With PET-OMat-S (machine-learned potential), we obtain for Ir3Ce (R-3m) (+1.6% [11-20] uniaxial strain) an energy relative to the unstrained structure of 2.010 meV atom⁻¹ and an applied uniaxial stress (σ > 0 for tension) of 2.480 GPa.